Computed values

* an isolated pair of neutral V and Os atoms, lowest electronic state found, the interaction energy over the bare nuclei's repulsion: scalar-relativistic r2SCAN (remark: not checked against measurements; r2SCAN's free V atom has a configuration that isn't the lowest in CCSD(T); lacks spin-orbit coupling, which matters here) screening function (1 Å apart) 0.00500, screening function (1.1 Å apart) 0.00316, screening function (1.2 Å apart) 0.00192, screening function (1.3 Å apart) 0.00107, screening function (1.4 Å apart) 0.000514, screening function (1.5 Å apart) 0.000153
* two-atom system of uncharged P and Ag in free space, lowest state found, E_int/Vnn, with Vnn the nuclear repulsion energy: scalar-relativistic r2SCAN (remark: not checked against measurements) screening function (1.2 Å apart) 0.00477, screening function (1.3 Å apart) 0.00325, screening function (1.4 Å apart) 0.00217, screening function (1.5 Å apart) 0.00139, screening function (1.6 Å apart) 0.000819, screening function (1.8 Å apart) 0.000110
* two-atom system of uncharged Ca and Hg in free space, lowest state found, E_int/Vnn, with Vnn the nuclear repulsion energy: scalar-relativistic r2SCAN (remark: not checked against measurements) screening function (2.2 Å apart) 0.000233, screening function (2.4 Å apart) 0.000139, screening function (2.6 Å apart) 6.71e-05, screening function (2.8 Å apart) 2.32e-05, screening function (3 Å apart) -1.55e-06, screening function (3.25 Å apart) -1.63e-05
* an isolated pair of neutral Cl and Y atoms, lowest electronic state found, the interaction energy over the bare nuclei's repulsion: scalar-relativistic r2SCAN (remark: not checked against measurements) screening function (1.1 Å apart) 0.00953, screening function (1.2 Å apart) 0.00697, screening function (1.3 Å apart) 0.00506, screening function (1.4 Å apart) 0.00348, screening function (1.5 Å apart) 0.00226, screening function (1.6 Å apart) 0.00131
* two-atom system of uncharged I and Pt in free space, lowest state found, E_int/Vnn, with Vnn the nuclear repulsion energy: scalar-relativistic r2SCAN (remark: not checked against measurements) screening function (0.9 Å apart) 0.00800, screening function (1 Å apart) 0.00563, screening function (1.1 Å apart) 0.00394
* two-atom system of uncharged K and Xe in free space, lowest state found, E_int/Vnn, with Vnn the nuclear repulsion energy: scalar-relativistic r2SCAN (remark: not checked against measurements) screening function (2 Å apart) 0.00119, screening function (2.2 Å apart) 0.000714, screening function (2.4 Å apart) 0.000420, screening function (2.6 Å apart) 0.000243, screening function (2.8 Å apart) 0.000139, screening function (3 Å apart) 8e-05
* an isolated pair of neutral Sn and Hg atoms, lowest electronic state found, the interaction energy over the bare nuclei's repulsion: scalar-relativistic r2SCAN (remark: not checked against measurements) screening function (0.4 Å apart) 0.0603, screening function (0.45 Å apart) 0.0474, screening function (0.5 Å apart) 0.0381, screening function (0.6 Å apart) 0.0257, screening function (0.7 Å apart) 0.0173, screening function (0.8 Å apart) 0.0118
* two-atom system of uncharged Kr and Hf in free space, lowest state found, E_int/Vnn, with Vnn the nuclear repulsion energy: scalar-relativistic r2SCAN (remark: not checked against measurements; lacks spin-orbit coupling, which matters here) screening function (1.1 Å apart) 0.00418, screening function (1.2 Å apart) 0.00305, screening function (1.3 Å apart) 0.00222, screening function (1.4 Å apart) 0.00163, screening function (1.5 Å apart) 0.00120, screening function (1.6 Å apart) 0.000885
* two-atom system of uncharged Re and Pb in free space, lowest state found, E_int/Vnn, with Vnn the nuclear repulsion energy: scalar-relativistic r2SCAN (remark: not checked against measurements; lacks spin-orbit coupling, which matters here) screening function (1.2 Å apart) 0.00202, screening function (1.3 Å apart) 0.00144, screening function (1.4 Å apart) 0.00103, screening function (1.5 Å apart) 0.000727, screening function (1.6 Å apart) 0.000509, screening function (1.8 Å apart) 0.000219
* an isolated pair of neutral Cd and Sb atoms, lowest electronic state found, the interaction energy over the bare nuclei's repulsion: scalar-relativistic r2SCAN (remark: not checked against measurements) screening function (0.8 Å apart) 0.0156, screening function (0.9 Å apart) 0.0112, screening function (1 Å apart) 0.00803, screening function (1.1 Å apart) 0.00568, screening function (1.2 Å apart) 0.00399, screening function (1.3 Å apart) 0.00279
* two-atom system of uncharged He and Kr in free space, lowest state found, E_int/Vnn, with Vnn the nuclear repulsion energy: scalar-relativistic r2SCAN (remark: this method missed its lab check on noble gases' repulsion below 80 eV) screening function (0.7 Å apart) 0.0494, screening function (0.8 Å apart) 0.0377, screening function (0.9 Å apart) 0.0301, screening function (1 Å apart) 0.0246, screening function (1.1 Å apart) 0.0200, screening function (1.2 Å apart) 0.0161
* two-atom system of uncharged Ti and Y in free space, lowest state found, E_int/Vnn, with Vnn the nuclear repulsion energy: scalar-relativistic r2SCAN (remark: not checked against measurements) screening function (0.25 Å apart) 0.183, screening function (0.3 Å apart) 0.145, screening function (0.35 Å apart) 0.116, screening function (0.4 Å apart) 0.0913, screening function (0.45 Å apart) 0.0731, screening function (0.5 Å apart) 0.0598
* an isolated pair of neutral Co and Se atoms, lowest electronic state found, the interaction energy over the bare nuclei's repulsion: scalar-relativistic r2SCAN (remark: not checked against measurements) screening function (0.25 Å apart) 0.179, screening function (0.3 Å apart) 0.141, screening function (0.35 Å apart) 0.111, screening function (0.4 Å apart) 0.0859, screening function (0.45 Å apart) 0.0678, screening function (0.5 Å apart) 0.0548
* two-atom system of uncharged Cl and Sb in free space, lowest state found, E_int/Vnn, with Vnn the nuclear repulsion energy: scalar-relativistic r2SCAN (remark: not checked against measurements) screening function (0.6 Å apart) 0.0448, screening function (0.7 Å apart) 0.0312, screening function (0.8 Å apart) 0.0218, screening function (0.9 Å apart) 0.0158, screening function (1 Å apart) 0.0117, screening function (1.1 Å apart) 0.00868
* two-atom system of uncharged B and Bi in free space, lowest state found, E_int/Vnn, with Vnn the nuclear repulsion energy: scalar-relativistic r2SCAN (remark: not checked against measurements) screening function (0.2 Å apart) 0.221, screening function (0.25 Å apart) 0.173, screening function (0.3 Å apart) 0.137, screening function (0.35 Å apart) 0.109, screening function (0.4 Å apart) 0.0878, screening function (0.45 Å apart) 0.0718
* an isolated pair of neutral Co and Pb atoms, lowest electronic state found, the interaction energy over the bare nuclei's repulsion: scalar-relativistic r2SCAN (remark: not checked against measurements) screening function (0.8 Å apart) 0.0121, screening function (0.9 Å apart) 0.00840
* two-atom system of uncharged Ca and Ir in free space, lowest state found, E_int/Vnn, with Vnn the nuclear repulsion energy: scalar-relativistic r2SCAN (remark: not checked against measurements) screening function (0.3 Å apart) 0.119, screening function (0.35 Å apart) 0.0927, screening function (0.4 Å apart) 0.0729, screening function (0.45 Å apart) 0.0577, screening function (0.5 Å apart) 0.0462, screening function (0.6 Å apart) 0.0307
* an isolated pair of neutral P and Y atoms, lowest electronic state found, the interaction energy over the bare nuclei's repulsion: scalar-relativistic r2SCAN (remark: not checked against measurements) screening function (1.8 Å apart) 0.000228, screening function (2 Å apart) -0.000496, screening function (2.2 Å apart) -0.000834
* two-atom system of uncharged H and Cs in free space, lowest state found, E_int/Vnn, with Vnn the nuclear repulsion energy: scalar-relativistic r2SCAN (remark: not checked against measurements) screening function (1.2 Å apart) 0.0118, screening function (1.3 Å apart) 0.00840, screening function (1.4 Å apart) 0.00569, screening function (1.5 Å apart) 0.00346, screening function (1.6 Å apart) 0.00159, screening function (1.8 Å apart) -0.00133
* two-atom system of uncharged O and Ti in free space, lowest state found, E_int/Vnn, with Vnn the nuclear repulsion energy: scalar-relativistic r2SCAN (remark: not checked against measurements) screening function (0.125 Å apart) 0.438, screening function (0.15 Å apart) 0.385, screening function (0.2 Å apart) 0.297, screening function (0.25 Å apart) 0.231, screening function (0.3 Å apart) 0.184, screening function (0.35 Å apart) 0.150
* two-atom system of uncharged P and Ca in free space, lowest state found, E_int/Vnn, with Vnn the nuclear repulsion energy: scalar-relativistic r2SCAN (remark: not checked against measurements) screening function (0.15 Å apart) 0.366, screening function (0.2 Å apart) 0.280, screening function (0.25 Å apart) 0.222, screening function (0.3 Å apart) 0.184, screening function (0.35 Å apart) 0.149, screening function (0.4 Å apart) 0.120
* an isolated pair of neutral F and Ca atoms, lowest electronic state found, the interaction energy over the bare nuclei's repulsion: scalar-relativistic r2SCAN (remark: not checked against measurements) screening function (0.4 Å apart) 0.130, screening function (0.45 Å apart) 0.110, screening function (0.5 Å apart) 0.0909, screening function (0.6 Å apart) 0.0596, screening function (0.7 Å apart) 0.0387, screening function (0.8 Å apart) 0.0255
* two-atom system of uncharged Be and Tl in free space, lowest state found, E_int/Vnn, with Vnn the nuclear repulsion energy: scalar-relativistic r2SCAN (remark: not checked against measurements) screening function (0.45 Å apart) 0.0714, screening function (0.5 Å apart) 0.0589, screening function (0.6 Å apart) 0.0415
* two-atom system of uncharged Ne and S in free space, lowest state found, E_int/Vnn, with Vnn the nuclear repulsion energy: scalar-relativistic r2SCAN (remark: not checked against measurements) screening function (0.8 Å apart) 0.0303, screening function (0.9 Å apart) 0.0204, screening function (1 Å apart) 0.0140, screening function (1.1 Å apart) 0.00978, screening function (1.2 Å apart) 0.00698, screening function (1.3 Å apart) 0.00510
* two-atom system of uncharged Rb and Sn in free space, lowest state found, E_int/Vnn, with Vnn the nuclear repulsion energy: scalar-relativistic r2SCAN (remark: not checked against measurements) screening function (1.3 Å apart) 0.00348, screening function (1.4 Å apart) 0.00261, screening function (1.5 Å apart) 0.00196, screening function (1.6 Å apart) 0.00147, screening function (1.8 Å apart) 0.000818, screening function (2 Å apart) 0.000450
* two-atom system of uncharged Rb and Lu in free space, lowest state found, E_int/Vnn, with Vnn the nuclear repulsion energy: scalar-relativistic r2SCAN (remark: not checked against measurements) screening function (0.35 Å apart) 0.0829, screening function (0.4 Å apart) 0.0646, screening function (0.45 Å apart) 0.0513, screening function (0.5 Å apart) 0.0409, screening function (0.6 Å apart) 0.0257, screening function (0.7 Å apart) 0.0168
* two-atom system of uncharged Ne and Zn in free space, lowest state found, E_int/Vnn, with Vnn the nuclear repulsion energy: scalar-relativistic r2SCAN (remark: not checked against measurements) screening function (0.15 Å apart) 0.351, screening function (0.2 Å apart) 0.267, screening function (0.25 Å apart) 0.212, screening function (0.3 Å apart) 0.169, screening function (0.35 Å apart) 0.133, screening function (0.4 Å apart) 0.105
* two-atom system of uncharged Ca and Rb in free space, lowest state found, E_int/Vnn, with Vnn the nuclear repulsion energy: scalar-relativistic r2SCAN (remark: not checked against measurements) screening function (0.25 Å apart) 0.189, screening function (0.3 Å apart) 0.148, screening function (0.35 Å apart) 0.120, screening function (0.4 Å apart) 0.0974, screening function (0.45 Å apart) 0.0774, screening function (0.5 Å apart) 0.0626
* two-atom system of uncharged Ca and Ta in free space, lowest state found, E_int/Vnn, with Vnn the nuclear repulsion energy: scalar-relativistic r2SCAN (remark: not checked against measurements; lacks spin-orbit coupling, which matters here) screening function (1 Å apart) 0.00667, screening function (1.1 Å apart) 0.00471, screening function (1.2 Å apart) 0.00334, screening function (1.3 Å apart) 0.00237, screening function (1.4 Å apart) 0.00167, screening function (1.5 Å apart) 0.00115
* two-atom system of uncharged Co and Os in free space, lowest state found, E_int/Vnn, with Vnn the nuclear repulsion energy: scalar-relativistic r2SCAN (remark: not checked against measurements) screening function (0.8 Å apart) 0.0108, screening function (0.9 Å apart) 0.00702
* an isolated pair of neutral W and Hg atoms, lowest electronic state found, the interaction energy over the bare nuclei's repulsion: scalar-relativistic r2SCAN (remark: not checked against measurements) screening function (0.45 Å apart) 0.0411, screening function (0.5 Å apart) 0.0319, screening function (0.6 Å apart) 0.0196, screening function (0.7 Å apart) 0.0127, screening function (0.8 Å apart) 0.00837, screening function (0.9 Å apart) 0.00563
* two-atom system of uncharged H and Re in free space, lowest state found, E_int/Vnn, with Vnn the nuclear repulsion energy: scalar-relativistic r2SCAN (remark: not checked against measurements) screening function (0.07 Å apart) 0.530, screening function (0.1 Å apart) 0.431, screening function (0.125 Å apart) 0.369, screening function (0.15 Å apart) 0.318, screening function (0.2 Å apart) 0.236, screening function (0.25 Å apart) 0.179